Simulation summary

r2SCAN ΔSCF predicts that an O atom (neighbours Zn at 1.89 Å (which has 4 O), Zn at 1.90 Å (4 O), Zn at 1.99 Å (4 O), Zn at 2.10 Å (5 O)) in non-crystalline InGaZnO$_4$ formed by cooling at 270 kelvin per picosecond (pristine structure from quench run 6) (remark: not checked against measurements; a learned potential made the glass) has an O 1s XPS binding energy shift vs. the mean over O atoms in the defect-free film of -0.15 eV.
rev-vdW-DF2 gives the surface dissociation step CNH$_2$* + * → CNH* + H* on Ni/Si-terminated NiSi(111) a N-H bond length in the transition state (breaking bond) of 1.56 Å, an imaginary frequency of the transition state (magnitude, rigid slab) of 1066 cm-1, a net Bader charge of the adsorbate at the transition state of -2.16 e and a ZPE correction to E$_a$,fwd of -0.22 eV.
PBE0-D3(BJ)//ωB97X-D3(BJ) gives gaseous P(NMe2) (name: (dimethylamido)phosphorus) a triplet energy relative to the singlet (without ZPE) of 0.05 eV.
rev-vdW-DF2 predicts that CH$_3$NCH$_2$ on the mixed nitrogen/titanium-terminated TiN (100) surface (remark: this method missed its lab check) has an adsorption energy ΔE$_{ads}$ (exothermic negative) of -1.04 eV and a reaction energy to form it from the gases CH$_4$, NH$_3$ and H$_2$ of 2.06 eV.
PBEsol gives the band of the wag of NH2 bonded to Al (one mode per cell) at the reacting site after the step N-H* + Hf(NMe2)4 → N-Hf(NMe2)3* + HNMe2 on AlN(10-10), with one NH2 on each top Al and one H on each top N (0.9 nm² cell) (remark: not checked against measurements; the product may have lower forms; less sure, as it couples to atoms that were held) an out-of-plane IR intensity per cell of 1.2 km/mol.
rev-vdW-DF2 predicts that a lone Rh ad-atom directly on MgO(100), with no layer in between (remark: the same calculation in r2SCAN+rVV10 missed its lab check on barriers) has an E$_d$ (hopping, easiest direction) of 0.138 eV.
r2SCAN+rVV10 on rescaled rev-vdW-DF2 geometries predicts that S_Mo in Mo$_3$Si(110) (Si-terminated, site depth 0.6 Å) (S displaced from the lattice site after relaxation) (remark: the same calculation in rev-vdW-DF2 missed its lab check on pure metals; metastable, as the impurity lies lower away from the site) has a S_Mo defect formation energy with chemical potentials from gas-phase H$_2$S minus H$_2$ for S and the elemental solid for Mo of 1.15 eV and an E$_{segr}$ from a like site at 4.1 Å depth to this site (negative if exothermic) of -0.80 eV.
scalar-relativistic r2SCAN predicts that a single gas-phase pair of neutral Tc and Ag atoms (minimum-energy electronic state among those found) has an ε$_{HOMO}$(R = 2.4 Å) of -3.28 eV.
r2SCAN with HSE06 band edges predicts that Ni at the Li position in rhombohedral LiNbO$_3$ (space group No. 161) (growth conditions chosen to minimise the dopant's formation energy, chemical potentials of 0 eV (Ni) and -2.46 eV (Li) referenced to the elements) (remark: not checked against measurements) has a charge-state +3 formation energy (E$_F$ at the VB maximum) of -6.94 eV, a charge-state +2 formation energy (E$_F$ at the VB maximum) of -5.14 eV, a charge-state +1 formation energy (E$_F$ at the VB maximum) of -3.35 eV, a charge-state 0 formation energy (E$_F$ at the VB maximum) of 1.38 eV, a charge-state -1 formation energy (E$_F$ at the VB maximum) of 5.74 eV and a defect formation energy with E$_F$ halfway between the VBM and CBM of -0.84 eV.
r2SCAN + a Boltzmann-Landauer line model gives a polycrystalline C11b MoSi2 interconnect line with a 2 nm nonconducting liner (trench twice as deep as wide, 295 K, diffuse walls, grains as long as the conductor is wide) (remark: not checked against measurements; some of the line model's inputs missed their lab checks; the grain boundaries' resistance may depend on the cell; the grain boundaries' resistance may not be converged) a line resistance per unit length at 10 nm trench width of 54600 Ω/μm, a line resistance per unit length at 15 nm trench width of 10700 Ω/μm, a line resistance per unit length at 20 nm trench width of 3830 Ω/μm and a line resistance per unit length at 50 nm trench width of 203 Ω/μm.
scalar-relativistic CCSD(T) predicts that an isolated pair of neutral Ne and Hg atoms (lowest electronic state found, classical scattering by the repulsive part of the potential, by centre-of-mass energy) (remark: not checked against measurements) has a momentum transfer cross-section σ$_{mt}$ at a collision energy of 100 eV of 3.74 Å², a momentum transfer cross-section σ$_{mt}$ at a collision energy of 300 eV of 2.22 Å², a momentum transfer cross-section σ$_{mt}$ at a collision energy of 1000 eV of 1.13 Å² and a momentum transfer cross-section σ$_{mt}$ at a collision energy of 3000 eV of 0.558 Å².
HSE06-D3(BJ)//r2SCAN+rVV10 predicts that a neutral C atom on Si's site in clean Si(001)-2×1, strained by +1.5% in its plane (in-plane supercell area of 2.44 nm²) (remark: its k-points omit Γ, so the gap may be too wide) has a computed gap of the thin slab with its surface states (with C in the fourth atomic layer (between the dimer rows)) of 0.73 eV, a highest occupied level of the slab (with C in the fourth atomic layer (between the dimer rows), relative to vacuum) of -5.43 eV, a lowest unoccupied level of the slab (with C in the fourth atomic layer (between the dimer rows), relative to vacuum) of -4.70 eV, a computed gap of the thin slab with its surface states (with C in the fourth atomic layer (under a dimer row)) of 0.71 eV, a highest occupied level of the slab (with C in the fourth atomic layer (under a dimer row), relative to vacuum) of -5.41 eV and a lowest unoccupied level of the slab (with C in the fourth atomic layer (under a dimer row), relative to vacuum) of -4.69 eV.
scalar-relativistic CCSD(T) gives a single gas-phase pair of neutral B and Os atoms (lowest-energy state found, with respect to the isolated atoms) (remark: not checked against measurements) a pair interaction energy at an interatomic distance of 0.2 Å of 6053.9 eV, a pair interaction energy at an interatomic distance of 0.25 Å of 3695.0 eV, a pair interaction energy at an interatomic distance of 0.3 Å of 2416.8 eV, a pair interaction energy at an interatomic distance of 0.35 Å of 1639.0 eV, a pair interaction energy at an interatomic distance of 0.4 Å of 1138.1 eV and a pair interaction energy at an interatomic distance of 0.45 Å of 809.5 eV.
PBEsol ΔSCF on r2SCAN+rVV10 geometries gives a Hf atom (in C6H20Hf2N3O3; bonded to 2 O and 3 N) of the adsorbed product of the step Hf-O-H* + Hf(NMe2)4 → Hf-O-Hf(NMe2)3* + HNMe2 (earlier: HfCl4 binds at O-H and loses Cl as HCl, then H2O replaces the grafted group's Cl with OH, releasing HCl (three times)) on α-cristobalite SiO$_2$(101) slab with single (Q3) silanols at a coverage of 4.9 nm⁻² (surface coverage 0.61 nm⁻²) (remark: its lab check passed, but had no case like this; its calibration, in a metal, may not carry over; the product may have lower forms; less sure for a transition metal in a compound) a binding energy E$_b$ of the hafnium 4f7/2 level with respect to the vacuum level of the surface without adsorbates (calibrated to one measured line) of 20.43 eV.
PBEsol ΔSCF on r2SCAN+rVV10 geometries predicts that a surface Si atom (bonded to 3 Si, and to Al of the adsorbate; 0.4 Å below the adsorbate-free surface's top heavy atom) beside intact adsorbed AlMeCl2 on bare Si(100) slab with p(2×2) dimer buckling (surface coverage 0.85 nm⁻²) (remark: its lab check passed, but had no case like this; at best metastable, as a reacted form is lower) has a binding energy E$_b$ of the silicon 2p3/2 level with respect to the vacuum level of the surface without adsorbates (calibrated to one measured line) of 104.22 eV and a Si 2p3/2 binding energy shift relative to the substrate peak of -0.12 eV.
rev-vdW-DF2 gives an ordered monolayer of the alkyne C10H18 (R-C≡CH → RCC* + ½ H2, R = octyl) on bare (111)-oriented gold surface (5.49 molecules/nm², 2 per cell) (remark: this kind of calculation missed its lab check; without the herringbone reconstruction) a monolayer thickness (top atom of the uncoated surface to top atom of the molecules, excluding H) of 12.1 Å.
r2SCAN predicts that the B interstitial in the (113) twin boundary of TiSi$_2$ with the C54 structure (areal solute density 1/0.72 nm⁻², indices referred to a cell with a < b < c) (remark: not checked against measurements) has a segregation energy for the energetically preferred site, interstitial solute in bulk TiSi$_2$ as reference (negative = stable segregation) of -0.74 eV.
PBEsol gives perovskite-phase SrTiO$_3$ (fully relaxed, space group R3c) (remark: not checked against measurements; its symmetry isn't settled) a lowest optical phonon frequency ω(Γ) for the 20-atom cell with no LO-TO correction of 23 cm-1 and a maximum zone-center optical frequency ω$_{max}$ for the 20-atom cell excluding LO-TO splitting of 822 cm-1.
ωB97X-D3(BJ) predicts that the product complex of the gas-phase silylation Mo((CH3)3CN)2(N(CH3)2)2 + Si2H6 → Mo((CH3)3CN)2(N(CH3)2)(SiH3) + SiH3N(CH3)2 (singlet) has a silicon–nitrogen distance for the bond that the reaction forms of 1.87 Å and a silicon-nitrogen bond order from Mayer analysis for the bond that the reaction forms of 0.73.
r2SCAN on r2SCAN+rVV10 geometries gives a slab model of the monoclinic HfO$_2$ (100) surface (P21/c, free-standing, 6 cation layers) (surface loading of 2 NH$_3$ for every 27 Å² of each face) (remark: not checked against measurements) a surface energy σ (mean of both faces, relative to the crystal and free NH3 at 0 K) of 0.52 J/m^2, a relative energy (references: bulk monoclinic P21/c and free NH$_3$, 0 K) of 147.1 meV per cation and an average adsorption energy E$_{ads}$ per NH$_3$ molecule, referenced to the clean slab (negative if favourable) of -1.227 eV.
ωB97M-V/SMD//B3LYP-D4 with no outer waters predicts that aqueous [Ru(CH3S)(H2O)5]²⁺ (octahedral, doublet, ligand bound by 1 thiol S; ligand, in any protonation state: methanethiolate) has an E(HOMO) of -8.709 eV, a lowest unoccupied MO energy (orbital may be spatially diffuse) of -1.333 eV, an implicit solvation energy of -906.4 kJ/mol and an electric dipole moment μ (centre-of-mass origin) of 8.04 D.
optB88-vdW//rev-vdW-DF2 predicts that the MoOF$_3$/Mo(321) adsorption system (remark: the same calculation in rev-vdW-DF2 missed its lab check) has an adsorption energy ΔE$_{ads}$ (exothermic negative) of -5.31 eV and a formation energy taking Mo(s), HF(g), H$_2$O(g) and H$_2$(g) as the reference states of -5.61 eV.
ωB97M-V on a saddle from the learned potential OrbMol-v2 predicts that the bimolecular gas-phase abstraction step H + Ta(CH$_3$)$_3$Cl$_2$ → Ta(CH$_3$)$_3$Cl + HCl (remark: not checked against measurements; DFT didn't confirm this saddle; strong spin-orbit coupling is left out) has a doublet transition-state energy without ZPE, relative to the free reactants of -7.5 kJ/mol.
HSE06 gives a Si atom (bonded to 1 O at 1.64 Å and 2 Si at 2.33 to 2.34 Å; 0.0 Å from the defect's centre; 0.5 Å into the Si from the Si/SiO2 interface at the channel's lower face) at a Si dangling bond (backed by two Si and one O) (charge 0; spin moment 1 μB; 0.5 Å into the Si from the Si/SiO2 interface at the channel's lower face) in a stack of HfO$_2$ on Si(001) with an interfacial SiO$_2$ layer (remark: one small model of the interface) an IAO partial charge on Si in the ground state of 0.53 e.